## Pd (space group Fm-3m), (110) surface, 9.6 Å film
GGA-PBEsol results
remark: doubtful: the average over energy may be far from the value at the Fermi level itself, and can even change the other way
DOS within ~0.2 eV of EF: 2.277 states/eV per atom

## NiGe, (100)-oriented film, about 8 Å thick, with silicon in place of the outermost germanium
rVV10 results
DOS within ~0.2 eV of EF: 0.544 states/eV per atom

## Y2AlSi2 (space group Immm, #71)
DFT-LDA results
DOS within ~0.2 eV of EF: 0.474 states/eV per atom

## EuGe2-type CaSi2 (space group P-3m1), (11-20) surface, 7.8 Å film
GGA-PBEsol results
DOS within ~0.2 eV of EF: 0.339 states/eV per atom

## CdSnAs2 (space group R-3m, #166)
DFT-LDA results
DOS within ~0.2 eV of EF: 0.573 states/eV per atom
mean magnitude of the group velocity on the Fermi surface: 7.545 10⁵ m/s

## L11 PtCu (space group R-3m), (10-10) surface, 6.3 Å film
PW91 results
DOS within ~0.2 eV of EF: 0.838 states/eV per atom

## (10-10)-oriented Ti surface (space group P6/mmm, #191), t_film = 10.6 Å
rev-vdW-DF2 results
DOS within ~0.2 eV of EF: 1.305 states/eV per atom

## CrTiZrN3 (space group Imm2), (010) surface, 8.8 Å film
GGA-PBEsol results
DOS within ~0.2 eV of EF: 0.325 states/eV per atom
near-EF spin polarization: -46.39 %
maximum atom-resolved spin moment: 2.901 μ_B

## (111)-oriented fcc Al surface, t_film = 16.2 Å
MS2 results
DOS within ~0.2 eV of EF: 0.398 states/eV per atom

## PtNi2, (001)-oriented film, film thickness ~12 Å, {110}-oriented with respect to the parent cubic axes, Ru in place of the outermost Ni
GGA-PBEsol results
DOS within ~0.2 eV of EF: 1.687 states/eV per atom
near-EF spin polarization: -27.71 %
maximum atom-resolved spin moment: 0.647 μ_B

## Pt3Ge (space group C2/m, #12)
GGA-PBE results
remark: doubtful
DOS within ~0.2 eV of EF: 0.245 states/eV per atom

## (100)-oriented ordered W0.5Mo0.5Si2 surface (space group C2/m, #12), t_film = 7.8 Å
GGA-PBEsol results
DOS within ~0.2 eV of EF: 0.567 states/eV per atom

## (110)-oriented Fe2PtPd surface (space group Pmmm, #47), t_film = 8.7 Å
revPBE results
DOS within ~0.2 eV of EF: 0.891 states/eV per atom
near-EF spin polarization: -60.19 %
maximum atom-resolved spin moment: 3.042 μ_B

## Ru2RhCo2 (space group R3m), (11-20) surface, 7.8 Å film
r²SCAN results
DOS within ~0.2 eV of EF: 1.198 states/eV per atom
near-EF spin polarization: -6.87 %
maximum atom-resolved spin moment: 2.070 μ_B

## MnP, (100)-oriented film, about 8 Å thick, with arsenic in place of the outermost phosphorus
GGA-PBEsol results
DOS within ~0.2 eV of EF: 0.847 states/eV per atom
near-EF spin polarization: -1.69 %
maximum atom-resolved spin moment: 2.295 μ_B

## TaAl12, (001)-oriented film, roughly 8 angstroms thick
GGA-PBE results
remark: doubtful
DOS within ~0.2 eV of EF: 0.404 states/eV per atom

## (110)-oriented B2 YRh surface, t_film = 12.0 Å
GGA-PBEsol results
DOS within ~0.2 eV of EF: 0.652 states/eV per atom

## CoCu4 (space group C2/m, #12)
GGA-PBEsol results
DOS within ~0.2 eV of EF: 0.736 states/eV per atom
near-EF spin polarization: -53.91 %
maximum atom-resolved spin moment: 1.377 μ_B

## W2MoGe2Si4 (space group Fmm2)
r2SCAN+SOC results
DOS within ~0.2 eV of EF: 0.090 states/eV per atom

## TaNb2C3 (space group I4/mmm), (001) surface, 13.5 Å film
GGA-PBE results
DOS within ~0.2 eV of EF: 0.320 states/eV per atom

## Co, (0001)-oriented film, about 8 Å thick, with palladium in place of the outermost cobalt
RPBE results
DOS within ~0.2 eV of EF: 1.001 states/eV per atom
near-EF spin polarization: -61.74 %
maximum atom-resolved spin moment: 1.754 μ_B

## NbWTe4 (space group Cm, #8)
DFT-LDA results
DOS within ~0.2 eV of EF: 0.564 states/eV per atom

## (11-20)-oriented TaPbSe2 surface (space group P-6m2, #187), t_film = 7.0 Å
DFT-LDA results
remark: doubtful
DOS within ~0.2 eV of EF: 0.401 states/eV per atom

## (111)-oriented VZn3 surface (space group Pm-3m, #221), t_film = 4.3 Å
AM05 results
DOS within ~0.2 eV of EF: 1.073 states/eV per atom

## FeCo2Si6 (space group P-3m1, #164)
GGA-PBE results
DOS within ~0.2 eV of EF: 0.518 states/eV per atom

## TiSi, (001)-oriented film, roughly 10 angstroms thick
DFT-LDA results
DOS within ~0.2 eV of EF: 0.853 states/eV per atom

## ordered Ta0.75Nb0.25S2 (space group P-3m1, #164), isolated sheet, number of layers: 1
r2SCAN+SOC results
remark: doubtful
DOS within ~0.2 eV of EF: 0.480 states/eV per atom

## (110)-oriented FeCo2Pt3 surface (space group P4/mmm, #123), t_film = 7.5 Å
GGA-PBEsol results
DOS within ~0.2 eV of EF: 1.252 states/eV per atom
near-EF spin polarization: -59.34 %
maximum atom-resolved spin moment: 3.069 μ_B

## (101)-oriented LaMn2Si2 surface (space group I4/mmm, #139), t_film = 7.4 Å
DFT-LDA results
DOS within ~0.2 eV of EF: 0.823 states/eV per atom
near-EF spin polarization: -5.23 %
maximum atom-resolved spin moment: 3.029 μ_B

## (11-20)-oriented FePdSi4 surface (space group R-3m, #166), t_film = 7.5 Å
r2SCAN+rVV10 results
DOS within ~0.2 eV of EF: 0.491 states/eV per atom

## (010)-oriented Zr2CoP surface (space group P2_1/m, #11), t_film = 7.3 Å
GGA-PBEsol results
DOS within ~0.2 eV of EF: 0.897 states/eV per atom

## (010)-oriented RuVO4 surface (space group P2_1/c, #14), t_film = 4.8 Å
r²SCAN results
DOS within ~0.2 eV of EF: 0.707 states/eV per atom